First-principles data

monoclinic HfO2(001) (aminated, bridging NH2: 3.8 nm⁻², bridging OH: 3.8 nm⁻²), reaction Mo(CO)6 → Mo(CO)5* + CO, 1.06 nm² supercell
functional: r2SCAN+rVV10
remark: the slab has a lower form
Mo-O distance of the bond formed in the reaction, in the product geometry: 2.39 angstrom